When a sheet of SnSiTe3 [P-31m] (2 layers) is calculated with N12, the DOS within ~0.2 eV of EF is 0.394 states/eV per atom. We ran hybrid DFT (HSE06) on a rhombohedral Ni3Fe(11-20) slab [R-3m, No. 166] (film thickness 7.4 Å) (remark: doubtful: the run may have ended in a false, metastable or unconverged electronic or spin state) and found that its DOS within ~0.2 eV of EF is 0.248 states/eV per atom, its near-EF spin polarization is -14.98 % and its largest local magnetic moment (spin contribution) is 3.309 μ_B. When tetragonal Rh2Pt3 [I4/mmm, No. 139] is calculated with DFT (PBEsol), the DOS within ~0.2 eV of EF is 1.753 states/eV per atom. We ran TASK on a hexagonal HfPo(10-10) slab [P6_3/mmc, No. 194] (film thickness 9.6 Å) and found that its DOS within ~0.2 eV of EF is 0.546 states/eV per atom. We ran v2-sregTM on tetragonal CaMnIrGe2 [I-4m2, No. 119] and found that its DOS within ~0.2 eV of EF is 0.305 states/eV per atom, its near-EF spin polarization is 2.20 % and its largest local magnetic moment (spin contribution) is 2.877 μ_B. We ran DFT (r2SCAN) on an orthorhombic ScIrGa(100) slab [Pnma, No. 62] (film thickness 9.5 Å) and found that its DOS within ~0.2 eV of EF is 0.608 states/eV per atom. We ran PBEsol+SOC on a tetragonal MnFe2CoPt2(110) slab [P4mm, No. 99] (film thickness 3.7 Å) and found that its DOS within ~0.2 eV of EF is 1.091 states/eV per atom, its largest local magnetic moment (spin contribution) is 3.551 μ_B and its magnitude of the largest atomic orbital magnetic moment is 0.082 μ_B. When a triclinic Ni2Cu13(001) slab [P-1, No. 2] (film thickness 13.9 Å) is calculated with hybrid DFT (HSE06), the DOS within ~0.2 eV of EF is 0.274 states/eV per atom. When the (0001) surface of Rh3Al4 [R-3m] (20.2 Å film) is calculated with hybrid DFT (HSE06), the DOS within ~0.2 eV of EF is 0.380 states/eV per atom. When the (001) surface of MnCo2 [Cmcm] (9.7 Å film) is calculated with DFT (LDA), the DOS within ~0.2 eV of EF is 1.497 states/eV per atom, the near-EF spin polarization is 3.48 % and the largest local magnetic moment (spin contribution) is 1.037 μ_B. When a tetragonal ScPtCu(100) slab [I4mm, No. 107] (film thickness 6.7 Å) is calculated with DFT (r2SCAN), the DOS within ~0.2 eV of EF is 0.553 states/eV per atom. When a tetragonal HfTiTaPd(110) slab [P4mm, No. 99] (film thickness 6.8 Å) is calculated with mBEEF, the DOS within ~0.2 eV of EF is 1.170 states/eV per atom. When a tetragonal Sc4Ni5Zn(110) slab [P4/mmm, No. 123] (film thickness 4.4 Å) is calculated with DFT (PBEsol) (remark: doubtful), the DOS within ~0.2 eV of EF is 0.727 states/eV per atom. We ran vdW-DF2 on an orthorhombic TiVO4(110) slab [Pmma, No. 51] (film thickness 7.9 Å) and found that its DOS within ~0.2 eV of EF is 0.271 states/eV per atom, its near-EF spin polarization is 73.73 % and its largest local magnetic moment (spin contribution) is 1.310 μ_B. When a tetragonal Mg2Sn5(100) slab [P4/mbm, No. 127] (film thickness 10.4 Å) is calculated with DFT (PBEsol) (remark: doubtful), the DOS within ~0.2 eV of EF is 0.467 states/eV per atom. When a monoclinic CuInGa3(010) slab [P2_1/m, No. 11] (film thickness 5.8 Å) is calculated with BEEF-vdW, the DOS within ~0.2 eV of EF is 0.399 states/eV per atom.